Formula & Space group & System & Theory & Remark & Result \\
\hline
polar orthorhombic HfO2 & #29 & interstitial O adjacent to interstitial O (O_i–O_i), charge -1, spin 1/2, about C1 symmetry, nucleus: Hf with 8 O at 2.03 to 2.29 Å, 4.29 Å from the atom with the most spin & r2SCAN on HSE06 geometries & this charge is never the stable one; the electron may be partly the host's own & net spin on the atom (in its Voronoi cell) 0.017 electrons \\
tetragonal P42/nmc Hf0.5Zr0.5O2 with Eu substituting 6.25% of the cation sites and charge-compensating vacancies on 1.56% of the O sites & - & σ = 0, single SQS configuration, Hf15Zr15Eu2O63 & GGA-PBEsol & the same calculation in r2SCAN+rVV10 missed its lab check & energy relative to the polar Pca21 phase 17.0 meV per formula unit \\
aqueous conversion of [Ga(C5H10NO2S)(H2O)4]²⁺ (octahedral, singlet, ligand bound by 1 amine N and 1 carboxyl O) to [Ga(C5H10NO2S)(H2O)3]²⁺ (octahedral, singlet, ligand bound by 1 amine N, 1 carboxyl O and 1 thioether S) & - & balanced by liquid water; ligand, in any protonation state: L-methioninate & r2SCAN-D4/SMD//B3LYP-D4 with no outer waters & not checked against measurements & standard Gibbs energy change at 25 °C 5.5 kJ/mol \\
the reaction HCOOH* → HCOO* + H* on Ir(211) precovered with 1.8 CH2CHCH2 per nm² & - & 1.09 nm² cell & rev-vdW-DF2 & this method missed its lab check on clean surfaces' barriers; the barrier may be too low, as DFT didn't follow the whole path; any barrier to entering the layer is left out & energy of the transition state relative to the gas-phase reactant -0.82 eV \\
InP & F-43m & Cu on In's site at the P core of the 90° Shockley partial, Burgers vector 1/6⟨112⟩, line along ⟨110⟩, glide plane (111), core structure: glide set, with the double-period reconstruction, one defect per 16.7 Å of line & HSE06 on r2SCAN geometries & not checked against measurements & most stable charge state (at the core, Fermi level at mid-gap) -2 e; most stable charge state (in the bulk, Fermi level at mid-gap) -2 e; transition level above the bulk valence band (0/-1, in the bulk) 0.21 eV; transition level above the bulk valence band (-1/-2, in the bulk) 0.65 eV \\
MgZn7Se8 & F-43m & Al on Mg's site, an ordered alloy & r2SCAN with HSE06 band edges & this method missed its lab check & highest stable charge 1 e; lowest stable charge 0.00 e \\
TaP & #109 & freestanding 1.14-nm-thick (001)-oriented thin film, asymmetric slab of 8 atomic layers, ordered Cl adlayer (9 atoms/nm²) on the Ta-terminated top surface, 300 K, transport along the higher-conductivity in-plane <100> direction & PBEsol on rescaled r2SCAN geometries & not checked against measurements & ballistic conductance per width (Fermi level shifted by -0.2 eV) 8.90 G₀/nm; ballistic conductance per width (Fermi level shifted by -0.1 eV) 8.33 G₀/nm; ballistic conductance per width (Fermi level shifted by +0.1 eV) 6.19 G₀/nm; ballistic conductance per width (Fermi level shifted by +0.2 eV) 4.58 G₀/nm \\
CH3OH* dissociation to CH3O* + H* on C2H5/Ru(0001) with 5.9 C2H5 species/nm² & - & surface cell area 1.02 nm² & RPBE//rev-vdW-DF2 & not checked against measurements & reaction energy (each species adsorbed separately) 0.39 eV \\
diamond cubic Si & Fd-3m & Bi on Si's site next to Pt on Si's site, net spin 1 μB at charge 0 and 0 μB at charge -1, in a metastable form at charge -1 & r²SCAN & the spin is unsure; such energies were too low in their lab check & vertical photoionization energy (electron release from charge -1) 0.16 eV; vertical emission energy if radiative (hole capture at charge -1) 0.61 eV; vertical photoionization energy (hole release from charge 0) 0.73 eV \\
amorphous In-Ga-Zn oxide (In:Ga:Zn = 2:3:1) & - & In atom (with a share of the trapped electrons; neighbours O at 2.13, 2.23, 2.24, 2.31 and 2.60 Å; nearest metal Ga at 2.76 Å; 2.87 Å from the defect) at an O vacancy holding one H (charge -1; as H on metal; the missing O was bonded to 2 In, 1 Ga and 1 Zn; nearest metals In at 2.1 Å, Zn at 2.1 Å, Ga at 2.3 Å, In at 2.9 Å and Ga at 3.4 Å) & r²SCAN & not checked against measurements; a learned potential made the glass; it may ionize in a larger cell; metals trap two of the electrons, and in HSE06 such forms are almost never as stable as charge +1; without the cell's charged background, about 0.2 eV higher per unit of positive charge; with the core hole its sign may differ & initial-state In 1s binding-energy shift (relative to its element's mean in the defect-free film) 0.27 eV; initial-state In 1s binding-energy shift (relative to the same atom without the defect) 0.04 eV \\
Co(PF3)* on Co/Si-terminated CoSi2(110) & - & - & rev-vdW-DF2 & this method missed its lab check & formation energy (against Co(s), HF(g), PH3(g) and H2(g)) -3.84 eV \\
gaseous GeCl3(NCO) & - & name: trichloro(isocyanato)germane & binary-encounter-Bethe (BEB) theory on G0W0 levels//ωB97X-D3(BJ) & not checked against measurements & electron-impact ionization rate coefficient (Maxwellian electrons, kT = 2 eV) 1.9e-16 m³/s; electron-impact ionization rate coefficient (Maxwellian electrons, kT = 3 eV) 2.2e-15 m³/s; electron-impact ionization rate coefficient (Maxwellian electrons, kT = 5 eV) 1.8e-14 m³/s; electron-impact ionization rate coefficient (Maxwellian electrons, kT = 10 eV) 1.1e-13 m³/s \\
wurtzite GaN & #186 & substitutional Mn on the Ga site adjacent to substitutional Sn on the Ga site (Mn_Ga–Sn_Ga), charge +1, spin 2, about C1 symmetry, nucleus: Sn with 4 N at 2.02 to 2.05 Å, part of the defect, 3.27 Å from the atom with the most spin & DD-PBE0 on HSE06 geometries & the isotropic part lacks core polarization & isotropic ¹¹⁹Sn hyperfine coupling a -36.5 MHz; axial ¹¹⁹Sn hyperfine coupling b (A∥ = a + 2b) -1.76 MHz \\
hydroxylated α-Al2O3(0001) surface with 15.3 bridging OH groups per nm² & - & band of the O-H stretch of hydrogen-bonded OH bonded to two Al and Ru (the lower in wavenumber of 2 such; one mode per cell) at the reacting site after the step O-H* + Ru(EtCp)2 → O-Ru(EtCp)* + EtCpH, cell area 1.4 nm² & GGA-PBEsol & such values missed their lab check in r2SCAN+rVV10; the product may have lower forms & harmonic wavenumber 3316 cm-1 \\
cubic MgO (100) slab model (rock salt, Fm-3m, 7 cation layers, no substrate) & - & 3×3 lateral cell (79 Å²), no adsorbates, 1 substitutional Sr at Mg sites, dopants in the film centre & r2SCAN+rVV10 & not checked against measurements & mean effective coordination number of Sr 6.0; mean bond length of Sr 2.285 Å; mean Bader charge of Sr 1.44 e; mean change in the bond vectors far from the dopants 0.01 Å \\
NiAl & #221 & zinc atoms randomly occupying aluminum lattice sites, 6.1 defects per 100 lattice sites, i.e. 12% of the Al sublattice, static lattice, directionally averaged & LDA + Kubo-Greenwood on PBEsol geometries & - & residual resistivity 2.5 μΩ cm; residual resistivity per defect concentration 0.41 μΩ cm per % of sites \\
bulk ZnTe (F-43m) in which In substitutes for 6.25% of the Zn (N_In = 1.1×10²¹ cm⁻³) & - & ordered neutral dopants, r2SCAN+rVV10 lattice parameters of the pristine host, spin-orbit coupling neglected & r²SCAN & not checked against measurements; its carriers are neither clearly free nor bound & shift of the valence band edge on doping (aligned at the host's cores) 0.004 eV; spectral weight kept by the valence band edge 98 %; share of the valence band edge on In 0.7 %; spin splitting of the valence band edge (minority minus majority) 0.020 eV \\
Sb2Te3 & - & recoiling Sb atom, tetradymite structure, bonded to 6 Te, 140-atom cell at 0 K, at r2SCAN+rVV10's lattice, kicked about 3° off the line of one of its bonds, towards that neighbour, 3° from pointing at a bonded neighbour, 54° from the c axis, on a line that passes 0.1 Å from the Te atom 3.0 Å ahead, one trajectory after a recoil of 14.3 eV & r2SCAN molecular dynamics & - & kinetic energy of the struck atom (at 78.21 fs) 0.29 eV; kinetic energy of the struck atom (at 115.29 fs) 0.47 eV; kinetic energy of the struck atom (at 172.8 fs) 0.35 eV; kinetic energy of the struck atom (at 255.3 fs) 0.17 eV; kinetic energy of the struck atom (at 382.8 fs) 0.20 eV; kinetic energy of the struck atom (at 577.8 fs) 0.05 eV \\
gas-phase dissociative electron attachment e⁻ + Hf(NHMe)(NMe2)3 → Hf(NHMe)(NMe2)2⁻ + NMe2 & - & - & r2SCAN-D4//ωB97X-D3(BJ) & not checked against measurements & thermochemical threshold energy at 0 K 3.74 eV \\
gas-phase proton-transfer reaction PtHF5 + H2 → PtH2F4 + HF & - & - & r2SCAN-D4 on a saddle from the learned potential OrbMol-v2 & not checked against measurements; DFT didn't confirm this saddle; a species has a lower, rearranged form; strong spin-orbit coupling is left out & transition-state electronic energy relative to the separated reactants (triplet path, step 1 of 2) 52.3 kJ/mol \\
amorphous In-Ga-Zn oxide (In:Ga:Zn = 1:4:1) & - & O atom (bonded to 2 Ga and 1 Zn; 3.05 Å from the defect) at an O vacancy (charge +2; the missing O was bonded to 2 Ga and 1 Zn; nearest metals Ga at 2.1 Å, Ga at 2.4 Å, Ga at 2.8 Å, Ga at 3.0 Å and Zn at 3.2 Å) & HSE06 on r2SCAN geometries & such values missed their lab check; a learned potential made the glass & quadrupole coupling C_Q of ¹⁷O 6.02 MHz \\
polar tetragonal (P4mm) PbTiO3(001) slab between the (001) faces of two short-circuited gold electrodes & - & film 16 cation planes thick, bottom/top terminal layers TiO2/PbO, fcc Au electrodes adopting the film's in-plane lattice parameter, abrupt, single-domain, polarization directed toward the upper interface & r2SCAN+rVV10 & the same calculation in HSE06 missed its lab check; the electrode is strained by up to 5.7% & electron barrier (interface that the polarization points away from) 1.20 eV; electron barrier (interface that the polarization points toward) 0.38 eV; hole barrier (interface that the polarization points away from) 0.80 eV; hole barrier (interface that the polarization points toward) 1.62 eV \\
diamond(100)-(2×1):F, one F on each dimer atom & - & etch step F(g) → F (on the site's own C), with the surface's C-C parted (the first reaction of F• near the C-C back bond of (*C)2(*CF)CF), 1.01 nm² surface cell & r2SCAN+rVV10 & - & Bader charge of the reacting C atom at the transition state 0.77 e; Bader charge of the reacting F atom at the transition state -0.44 e \\
GeO2 on Ge(001) (model 2) & - & O atom (bonded to 2 Ge at 1.73 to 1.88 Å with an angle of 138°; 0.0 Å from the defect's centre; 4.4 Å into the amorphous GeO2 from the interface) at an O dangling bond (backed by one Ge) (charge -1; 4.4 Å into the amorphous GeO2 from the interface) in a stack & HSE06 ΔSCF & atoms' shifts narrowly missed their lab check; one small model of the interface & core-level O 1s binding-energy shift (relative to the same atom without the defect) -1.50 eV \\